Computed values

formula; case; theory; remark; work function φ [eV]
copper monoxide; 2D form; PBE; -; 5.0
WReS4; 2D form; r2SCAN; -; 4.4
SnMoSe4; 2D form, +2.4% uniaxial strain in its plane, at right angles to a shortest lattice vector, other dimensions held; LDA; -; 5.4
vanadium trichloride; 2D form, +3% biaxial strain in its plane; PBEsol; -; 5.7
LaYTe6; 2D form, +1.5% biaxial strain in its plane; WC; -; 5.3
HfVS4; 2D form; PBE; -; 5.8
TaSn3Se8; 2D form; r2SCAN; -; 5.6
MnSiS3; sheet, on the lattice of ZnSiS3; rev-vdW-DF2; doubtful; 5.0
TaSnS4; 2D form, -1.2% biaxial strain in its plane; PBE; -; 5.5
Nb4SiSe4; sheet, on the lattice of Nb4SiTe4; PBEsol; doubtful; 5.3
In2GaSe4; sheet, +3% biaxial strain in its plane; PBEsol; doubtful; 4.2
ordered HfS0.5SeTe0.5; 2D form; PBE; doubtful; 4.9
zinc thioindate; 2D form, -1.5% uniaxial strain along a shortest lattice vector; TPSS; doubtful; 6.5
CuC2N2S2; sheet; PW91; -; 5.6
CuTe; sheet; PBEsol; -; 4.4
TiZrPTe2; 2D form, +2.4% uniaxial strain in its plane, at right angles to a shortest lattice vector; PBE; -; 5.0
ZrSnSe4; sheet, +1.2% uniaxial strain in its plane, at right angles to a shortest lattice vector; LDA; -; 6.0
VCrCl6; 2D form, -1% uniaxial strain in its plane, at right angles to a shortest lattice vector; PBEsol; -; 5.8
ordered W0.25Mo0.75Se0.25Te1.75; 2D form, +0.5% biaxial strain in its plane; PBEsol; doubtful; 4.5
GaNbTe2Se2; 2D form; PBEsol+SOC; doubtful; 5.1
CdCu3O4; 2D form, on the lattice of CdSn3O4; PBEsol; doubtful; 5.5
niobium(IV) selenide; 2D form, +1% uniaxial strain in its plane, at right angles to a shortest lattice vector; r2SCAN; -; 5.7
WReS2Se2; 2D form; PBE; doubtful; 4.4
SnCuO2; 2D form, -1.2% uniaxial strain in its plane, at right angles to a shortest lattice vector; revPBE+D3(BJ)+U; doubtful; 5.1